hydroxylated monoclinic HfO2(-111), with 2.3 terminal OH and 2.3 bridging OH per nm², surface O atom (bonded to 3 Hf, and to Hf of the adsorbate; 1.2 Å below the adsorbate-free surface's top heavy atom) beside the adsorbed product of the step O-H* + Hf(OtBu)4 → O-Hf(OtBu)3* + tBuOH, coverage 0.76 per nm² | PBEsol ΔSCF on r2SCAN+rVV10 geometries (remark: its lab check passed, but had no case like this; the product may have lower forms) | core-level O 1s binding energy (from the vacuum level of the adsorbate-free surface, calibrated to one measured line): 535.39 eV | core-level O 1s binding-energy shift (relative to the substrate's own line): 0.04 eV
non-crystalline Al2O3 carrying 7.2 OH per nm² of surface, surface O atom (bonded to H and 2 Al; donating an H bond to Cl; 2.4 Å below the adsorbate-free surface's top heavy atom) beside reacted SiMeCl3 (split into CH3Cl2Si (on O) and Cl (with no bond to the surface)), areal coverage of 0.90 per square nanometer | r2SCAN ΔSCF on r2SCAN+rVV10 geometries (remark: its lab check passed, but had no case like this; one small patch, and a learned potential made the glass; the surface is metastable, as it has a lower form; other products may be lower) | core-level O 1s binding energy (from the vacuum level of the adsorbate-free surface, calibrated to one measured line): 538.11 eV | core-level O 1s binding-energy shift (relative to the substrate's own line): 2.07 eV | initial-state part of the O 1s shift (relative to the substrate's own line): 1.49 eV | final-state (screening) part of the O 1s shift (relative to the substrate's own line): 0.58 eV
bare Si(100), with buckled dimers (p(2×2)), O atom (bonded to H and Si, and to Si of the surface) of intact adsorbed SiMe3(OH), coverage 0.85 per nm² | r2SCAN ΔSCF on r2SCAN+rVV10 geometries (remark: its lab check passed, but had no case like this; at best metastable, as a reacted form is lower) | core-level O 1s binding energy (from the vacuum level of the adsorbate-free surface, calibrated to one measured line): 539.06 eV
TiN(001)/a-HfO2/TiN(001) stack with 5.2 extra O atoms per nm², O atom (bonded to 1 B at 1.42 Å, 1 Ti at 2.06 Å and 1 Hf at 2.12 Å; bonded to the added B; 1.9 Å into the amorphous HfO2 from the electrode's outer plane) at interstitial B (2.4 Å into the amorphous HfO2 from the electrode's outer plane) in a stack | r2SCAN ΔSCF (remark: atoms' shifts narrowly missed their lab check; one small model of the interface; the stack has a lower, rebuilt form; includes a wider rearrangement of the stack; the oxide's binding energies are probably too high) | core-level O 1s binding energy (from the Fermi level, calibrated to one measured line): 531.68 eV